SevenNet-0 (machine-learned potential) gives CuMgO2 (Cmme) (+3% uniaxial deformation along [010], cell otherwise fixed) an energy difference ΔE with respect to the unstrained lattice of 7.187 meV atom⁻¹ and a uniaxial tensile stress (negative in compression) of 7.465 GPa.